Calculated properties

According to r2SCAN + spin-orbit coupling, holes in the valence band of Ba3 Cl2 In2 O5 (I4/mmm) has a Seebeck coefficient at 600 K (doping 1e+18 per cm³) of 622 μV/K, a Seebeck coefficient at 600 K (doping 1e+19 per cm³) of 424 μV/K, a Seebeck coefficient at 600 K (doping 1e+20 per cm³) of 226 μV/K and a Seebeck coefficient at 600 K (doping 1e+21 per cm³) of 62 μV/K. According to r2SCAN + spin-orbit coupling, electron carriers in C2 Cs1 N5 (C2/c) (remark: The electrons are so heavy that they may hop rather than move in bands, which the calculation assumes) has a Seebeck coefficient at 600 K (doping 1e+18 per cm³) of -760 μV/K, a Seebeck coefficient at 600 K (doping 1e+19 per cm³) of -562 μV/K, a Seebeck coefficient at 600 K (doping 1e+20 per cm³) of -364 μV/K and a Seebeck coefficient at 600 K (doping 1e+21 per cm³) of -165 μV/K. At the HSE06 + spin-orbit coupling level, electron carriers in Ag1 Bi2 Cl1 S3 (P2<sub>1</sub>/m) shows a Seebeck coefficient at 600 K (doping 1e+18 per cm³) of -528 μV/K, a Seebeck coefficient at 600 K (doping 1e+19 per cm³) of -334 μV/K, a Seebeck coefficient at 600 K (doping 1e+20 per cm³) of -171 μV/K and a Seebeck coefficient at 600 K (doping 1e+21 per cm³) of -56 μV/K. According to HSE06 + spin-orbit coupling, electrons in Cd(H2PO3)2·H2O (P-1) has a Seebeck coefficient at 600 K (doping 1e+18 per cm³) of -674 μV/K, a Seebeck coefficient at 600 K (doping 1e+19 per cm³) of -476 μV/K, a Seebeck coefficient at 600 K (doping 1e+20 per cm³) of -278 μV/K and a Seebeck coefficient at 600 K (doping 1e+21 per cm³) of -88 μV/K. At the HSE06 + spin-orbit coupling level, holes in the valence band of O9 P2 Te2 (Cc) shows a Seebeck coefficient at 600 K (doping 1e+18 per cm³) of 748 μV/K, a Seebeck coefficient at 600 K (doping 1e+19 per cm³) of 550 μV/K, a Seebeck coefficient at 600 K (doping 1e+20 per cm³) of 352 μV/K and a Seebeck coefficient at 600 K (doping 1e+21 per cm³) of 159 μV/K. According to r2SCAN + spin-orbit coupling, holes in the valence band of Ba1 Ge2 O5 (Cmce) has a Seebeck coefficient at 600 K (doping 1e+18 per cm³) of 737 μV/K, a Seebeck coefficient at 600 K (doping 1e+19 per cm³) of 539 μV/K, a Seebeck coefficient at 600 K (doping 1e+20 per cm³) of 341 μV/K and a Seebeck coefficient at 600 K (doping 1e+21 per cm³) of 147 μV/K. At the r2SCAN + spin-orbit coupling level, holes in the valence band of Ag1 P15 (P-1) (remark: The undoped crystal's own electrons and holes change the coefficient by 10 μV/K or more up to 10¹⁸ per cm³ at 900 K, and the second set's often at heavier doping and lower temperature too. Those values hang on the gap, and on giving electrons and holes the same relaxation time. r2SCAN usually makes a gap too narrow. HSE06 gives these bands a gap of 1.64 eV) shows a Seebeck coefficient at 600 K (doping 1e+18 per cm³) of 656 μV/K, a Seebeck coefficient at 600 K (doping 1e+19 per cm³) of 458 μV/K, a Seebeck coefficient at 600 K (doping 1e+20 per cm³) of 261 μV/K and a Seebeck coefficient at 600 K (doping 1e+21 per cm³) of 64 μV/K. At the r2SCAN + spin-orbit coupling level, electron carriers in As3 Ba1 (C2/m) (remark: The undoped crystal's own electrons and holes change the coefficient by 10 μV/K or more up to 10²⁰ per cm³ at 300 K, up to 10²⁰ at 600 K and up to 10²⁰ at 900 K, and the second set's often at heavier doping and lower temperature too. Those values, of which some even have their sign reversed, hang on the overlap, and on giving electrons and holes the same relaxation time. r2SCAN can close a real gap) shows a Seebeck coefficient at 600 K (doping 1e+18 per cm³) of -3 μV/K, a Seebeck coefficient at 600 K (doping 1e+19 per cm³) of -7 μV/K, a Seebeck coefficient at 600 K (doping 1e+20 per cm³) of -39 μV/K and a Seebeck coefficient at 600 K (doping 1e+21 per cm³) of -67 μV/K. According to r2SCAN + spin-orbit coupling, electron carriers in Ga5 La3 O14 Pt1 (P321) (remark: The electrons are so heavy that they may hop rather than move in bands, which the calculation assumes) has a Seebeck coefficient at 600 K (doping 1e+18 per cm³) of -777 μV/K, a Seebeck coefficient at 600 K (doping 1e+19 per cm³) of -579 μV/K, a Seebeck coefficient at 600 K (doping 1e+20 per cm³) of -380 μV/K and a Seebeck coefficient at 600 K (doping 1e+21 per cm³) of -184 μV/K. According to HSE06 + spin-orbit coupling, holes in the valence band of As1 Au1 Ge1 (C2) has a Seebeck coefficient at 600 K (doping 1e+18 per cm³) of 422 μV/K, a Seebeck coefficient at 600 K (doping 1e+19 per cm³) of 351 μV/K, a Seebeck coefficient at 600 K (doping 1e+20 per cm³) of 181 μV/K and a Seebeck coefficient at 600 K (doping 1e+21 per cm³) of 77 μV/K. According to r2SCAN + spin-orbit coupling, electron carriers in Cu1 Mg1 Te3 Y1 (P2<sub>1</sub>/m) (remark: The undoped crystal's own electrons and holes change the coefficient by 10 μV/K or more up to 10¹⁸ per cm³ at 600 K and up to 10¹⁹ at 900 K, and the second set's often at heavier doping and lower temperature too. Those values hang on the gap, and on giving electrons and holes the same relaxation time. r2SCAN usually makes a gap too narrow. HSE06 gives these bands a gap of 0.88 eV) has a Seebeck coefficient at 600 K (doping 1e+18 per cm³) of -440 μV/K, a Seebeck coefficient at 600 K (doping 1e+19 per cm³) of -294 μV/K, a Seebeck coefficient at 600 K (doping 1e+20 per cm³) of -124 μV/K and a Seebeck coefficient at 600 K (doping 1e+21 per cm³) of -56 μV/K. According to r2SCAN + spin-orbit coupling, holes in the valence band of chalcopyrite ZnSiAs<sub>2</sub> has a Seebeck coefficient at 600 K (doping 1e+18 per cm³) of 554 μV/K, a Seebeck coefficient at 600 K (doping 1e+19 per cm³) of 361 μV/K, a Seebeck coefficient at 600 K (doping 1e+20 per cm³) of 196 μV/K and a Seebeck coefficient at 600 K (doping 1e+21 per cm³) of 83 μV/K.